{"compound": "CsCuF3", "space_group": "I4/mcm", "system": "neutral H interstitial, 30-atom cell", "method": "DFT (LDA)", "density of states within about 0.4 eV of the Fermi energy [states/eV per atom]": 0.269}